Simulation summary

GeSc$_4$Te$_7$ in P-3m1 by LDA => electron effective mass 0.59 m0
ZrGeSi$_2$N$_4$O$_2$ in P1 by PBE (remark: doubtful) => electron effective mass 0.99 m0
Hf$_2$Zr$_3$O$_{10}$ in C2/m, [001]–[010] shear strain: +3% by r2SCAN => electron effective mass 0.94 m0
InGa$_2$AlO$_6$ in R3 by PBEsol => electron effective mass 0.24 m0
Ga$_3$Al$_3$AsP$_5$ in P1, pressurized to 1 GPa by PBE => electron effective mass 0.45 m0
GeSi$_5$N$_8$ in Pm, [010]–[001] shear strain: +6.75% by LDA => electron effective mass 0.51 m0
NaBiS$_2$ in P-6m2 by PBEsol => electron effective mass 0.24 m0
NaH6TeO6F in R3, -2.4% uniaxial strain along [0001], other dimensions held by PBE => electron effective mass 0.74 m0
CuBiS2 in Pnma, +3.6% biaxial strain in the (001) plane, other dimensions held by PBEsol+U => electron effective mass 0.40 m0
K$_4$PCl in P-6m2 by PBEsol => electron effective mass 0.18 m0
rhombohedral InGaAl2O6 in R3 by WC => electron effective mass 0.28 m0
Ga5P3As2 in R3m by PBE => electron effective mass 0.06 m0